DFT results

melt-quenched amorphous InGaZnO4 (quench rate 3 K/ps), Ga atom (bonded to 4 O; 2.46 Å from the defect) at interstitial H (charge +1; as a hydroxyl; nearest metals Ga at 2.5 Å, Ga at 2.6 Å, In at 2.6 Å, In at 2.7 Å and In at 2.7 Å) by HSE06 on r2SCAN geometries (remark: such values missed their lab check; a learned potential made the glass) => C_Q(⁷¹Ga) 15.6 MHz